crystal & space group & system & functional & result \\
\hline
Cu3 K2 S3 & P6$_{3}$/mcm, #193 & - & r2SCAN, for the best-conducting or the mean polarisation & energy of the lowest plasmon for the best-conducting or the mean polarisation 1.82 eV \\
Co2 Cr1 O6 & P$\bar{3}$1m, #162 & - & r2SCAN & volume 9 Å³/atom \\
K2 Pd3 Te4 & Fmmm, #69 & - & r2SCAN+rVV10 & volume 29 Å³/atom \\
Ag1 O8 P2 Tl5 & P1, #1 & - & G0W0 from r2SCAN (with r2SCAN's spin-orbit coupling added) & calculated least direct gap by G0W0 with spin-orbit coupling 3.61 eV; calculated excess of the least direct gap over the band gap by G0W0 with spin-orbit coupling 0.48 eV \\
B3 Co1 Mo3 & Cmcm, #63 & - & r2SCAN & magnetic moment 0.0 μB/atom \\
CaMg4Tl2Ge & P4/mmm & - & r2SCAN & highest vibration at Γ, without the longitudinal shift 267 cm⁻¹; lowest optical vibration 39 cm⁻¹; frequency of Ca in step with its own copies 102 cm⁻¹ \\
Ba1 F8 Lu2 & C2/m, #12 & - & r2SCAN & volume 13 Å³/atom \\
Li1 N1 Sr1 & P4$_{2}$/mmc, #131 & - & r2SCAN & highest vibration at Γ, without the longitudinal shift 608 cm⁻¹; frequency of the strongest infrared line 259 cm⁻¹; share of the strongest infrared line in the strength of all 22 %; strength of the strongest infrared line 472 km/mol per formula unit; strength per volume of all the infrared lines 39.01 km/mol per Å³ \\
FeB-type YPt & Pnma & - & phonons alone in PBEsol, at 300 K & mean free path of electrons at 300 K 8.3 nm \\
Ca1 H1 Mg1 N1 & P3m1, #156 & - & r2SCAN & density 2.37 g/cm³; energy above competing phases 25 meV/atom; cohesive energy 3.57 eV/atom \\
Ir6 Os1 Sc1 & Fm$\bar{3}$m, #225 & wavelength: 633, thickness: 10 & PBEsol, from the optical spectrum & plasma energy of the free electrons 6.60 eV \\
H3 Pd1 Sc1 & Cmcm, #63 & - & r2SCAN & spread of the superconducting gap over the Fermi surface in r2SCAN 47 %; coherence length without defects in r2SCAN 43 nm; London penetration depth without defects in r2SCAN 53 nm; product of λ and the phonons' mean square energy in r2SCAN 3848 meV²; logarithmic mean energy of the phonons that couple 33.8 meV \\
C4 Li1 O4 Tl1 & I$\bar{4}$, #82 & - & DD-r2SCANH with spin-orbit coupling & excess of the least direct gap over the band gap by DD-r2SCANH 0.00 eV \\
PbSbTe & P4/nmm & no spin & r2SCAN+rVV10 & density 7.90 g/cm³; cohesive energy 2.97 eV/atom; states at Fermi level 0.358 per eV per atom \\
Rh2CdIn & R-3m & - & r2SCAN & formation energy -0.4 eV/atom \\
Y5Pt4 & P41212 & - & r2SCAN & density 9.80 g/cm³; energy above competing phases 10 meV/atom; cohesive energy 6.04 eV/atom; states at Fermi level 0.70 per eV per atom \\